DFT results

LiNiOF2 in P21/c
functional: r2SCAN+U
average atomic basin volume of lithium from Bader analysis: 2.8 Å^3
average atomic basin volume of nickel from Bader analysis: 9.1 Å^3
average atomic basin volume of oxygen from Bader analysis: 11.1 Å^3
average atomic basin volume of fluorine from Bader analysis: 12.5 Å^3

Br12 Cd1 Sn5 in C2/m, #12
functional: r2SCAN+rVV10
average atomic basin volume of cadmium from Bader analysis: 17.2 Å^3
average atomic basin volume of tin from Bader analysis: 23.6 Å^3
average atomic basin volume of bromine from Bader analysis: 37.8 Å^3

B4 Mn2 V1 in Immm, #71
functional: r2SCAN
average atomic basin volume of vanadium from Bader analysis: 7.9 Å^3
average atomic basin volume of manganese from Bader analysis: 9.0 Å^3
average atomic basin volume of boron from Bader analysis: 7.8 Å^3

Ge4 Hf3 Y2 in P4_12_12, #92
functional: r2SCAN
average atomic basin volume of yttrium from Bader analysis: 16.0 Å^3
average atomic basin volume of hafnium from Bader analysis: 16.3 Å^3
average atomic basin volume of germanium from Bader analysis: 25.7 Å^3

Ba5 La1 Pd4 in C2/m, #12
functional: r2SCAN
average atomic basin volume of barium from Bader analysis: 41.6 Å^3
average atomic basin volume of lanthanum from Bader analysis: 24.7 Å^3
average atomic basin volume of palladium from Bader analysis: 38.7 Å^3

C13H18N4O3 in C2/c, #15
functional: r2SCAN+rVV10
average atomic basin volume of carbon from Bader analysis: 9.4 Å^3
average atomic basin volume of hydrogen from Bader analysis: 4.9 Å^3
average atomic basin volume of oxygen from Bader analysis: 18.7 Å^3
average atomic basin volume of nitrogen from Bader analysis: 14.7 Å^3

Bi2 In3 Mg2 in C2/m, #12
functional: r2SCAN+rVV10
average atomic basin volume of magnesium from Bader analysis: 8.7 Å^3
average atomic basin volume of indium from Bader analysis: 29.9 Å^3
average atomic basin volume of bismuth from Bader analysis: 40.4 Å^3

Ga1 Rh2 Zn1 in P4/mmm, #123
functional: r2SCAN
average atomic basin volume of rhodium from Bader analysis: 16.1 Å^3
average atomic basin volume of zinc from Bader analysis: 10.2 Å^3
average atomic basin volume of gallium from Bader analysis: 10.9 Å^3

Cu3 Hf2 Sc3 in Immm, #71
functional: r2SCAN
average atomic basin volume of scandium from Bader analysis: 12.0 Å^3
average atomic basin volume of hafnium from Bader analysis: 22.3 Å^3
average atomic basin volume of copper from Bader analysis: 22.3 Å^3

Ba2 O7 Sr1 Zr2 in I4/mmm, #139
functional: r2SCAN
average atomic basin volume of barium from Bader analysis: 24.2 Å^3
average atomic basin volume of strontium from Bader analysis: 17.5 Å^3
average atomic basin volume of zirconium from Bader analysis: 9.7 Å^3
average atomic basin volume of oxygen from Bader analysis: 14.9 Å^3

Ag2 Au1 Ba2 in Amm2, #38
functional: r2SCAN
average atomic basin volume of barium from Bader analysis: 29.2 Å^3
average atomic basin volume of silver from Bader analysis: 32.6 Å^3
average atomic basin volume of gold from Bader analysis: 31.9 Å^3

F12 Li3 Rb1 Zn4 in Im-3, #204
functional: r2SCAN
average atomic basin volume of rubidium from Bader analysis: 18.6 Å^3
average atomic basin volume of lithium from Bader analysis: 3.4 Å^3
average atomic basin volume of zinc from Bader analysis: 8.5 Å^3
average atomic basin volume of fluorine from Bader analysis: 13.3 Å^3

Mn1 O3 Y1 in P2_1/m, #11
functional: r2SCAN+U
average atomic basin volume of yttrium from Bader analysis: 12.2 Å^3
average atomic basin volume of manganese from Bader analysis: 9.9 Å^3
average atomic basin volume of oxygen from Bader analysis: 13.8 Å^3

Ca1 O6 Pd1 Y2 in P2_1/c, #14
functional: r2SCAN
average atomic basin volume of yttrium from Bader analysis: 12.7 Å^3
average atomic basin volume of calcium from Bader analysis: 10.7 Å^3
average atomic basin volume of palladium from Bader analysis: 10.7 Å^3
average atomic basin volume of oxygen from Bader analysis: 13.1 Å^3

Hf1 Rh1 Y1 in Pnma, #62
functional: r2SCAN
average atomic basin volume of yttrium from Bader analysis: 16.6 Å^3
average atomic basin volume of hafnium from Bader analysis: 17.7 Å^3
average atomic basin volume of rhodium from Bader analysis: 31.8 Å^3

artroeite (PbAl(OH)2F3)
functional: r2SCAN+rVV10
average atomic basin volume of lead from Bader analysis: 21.1 Å^3
average atomic basin volume of aluminum from Bader analysis: 3.1 Å^3
average atomic basin volume of oxygen from Bader analysis: 14.0 Å^3
average atomic basin volume of hydrogen from Bader analysis: 1.5 Å^3
average atomic basin volume of fluorine from Bader analysis: 13.8 Å^3

Cu1 Ga1 Mn1 Pd1 in F-43m, #216
functional: r2SCAN
average atomic basin volume of manganese from Bader analysis: 11.2 Å^3
average atomic basin volume of palladium from Bader analysis: 17.9 Å^3
average atomic basin volume of copper from Bader analysis: 13.2 Å^3
average atomic basin volume of gallium from Bader analysis: 13.4 Å^3

alpha-BeSO4
functional: r2SCAN
average atomic basin volume of beryllium from Bader analysis: 1.4 Å^3
average atomic basin volume of sulfur from Bader analysis: 3.3 Å^3
average atomic basin volume of oxygen from Bader analysis: 16.2 Å^3

Ca7 Fe2 Mn6 O24 Sr1 in Amm2, #38
functional: r2SCAN+U
average atomic basin volume of strontium from Bader analysis: 14.3 Å^3
average atomic basin volume of calcium from Bader analysis: 11.1 Å^3
average atomic basin volume of manganese from Bader analysis: 6.5 Å^3
average atomic basin volume of iron from Bader analysis: 6.5 Å^3
average atomic basin volume of oxygen from Bader analysis: 11.6 Å^3

LuPdSn in P-62m
functional: r2SCAN
average atomic basin volume of lutetium from Bader analysis: 15.2 Å^3
average atomic basin volume of palladium from Bader analysis: 23.4 Å^3
average atomic basin volume of tin from Bader analysis: 23.8 Å^3

Sc3ZrNi2 in Pmc21
functional: r2SCAN
average atomic basin volume of scandium from Bader analysis: 12.6 Å^3
average atomic basin volume of zirconium from Bader analysis: 18.4 Å^3
average atomic basin volume of nickel from Bader analysis: 27.8 Å^3

Al6 Ga2 Ni1 in P-62m, #189
functional: r2SCAN
average atomic basin volume of nickel from Bader analysis: 29.0 Å^3
average atomic basin volume of gallium from Bader analysis: 25.7 Å^3
average atomic basin volume of aluminum from Bader analysis: 10.3 Å^3

Cu1 Ga3 Ge2 La3 in P-62m, #189
functional: r2SCAN
average atomic basin volume of lanthanum from Bader analysis: 22.9 Å^3
average atomic basin volume of copper from Bader analysis: 17.1 Å^3
average atomic basin volume of gallium from Bader analysis: 21.3 Å^3
average atomic basin volume of germanium from Bader analysis: 26.8 Å^3

Bi1 F6 O2 in P-1, #2
functional: r2SCAN+rVV10
average atomic basin volume of bismuth from Bader analysis: 11.6 Å^3
average atomic basin volume of oxygen from Bader analysis: 10.6 Å^3
average atomic basin volume of fluorine from Bader analysis: 14.8 Å^3